Computed values

single Cr atom adsorbed on a free-standing 1H-MoS₂ monolayer containing one substitutional Nb at one Mo site, transition-state structure for through-plane migration across the sheet by r²SCAN+rVV10 -> shortest Cr-Nb distance 2.42 Å, deformation energy of the sheet 4.51 eV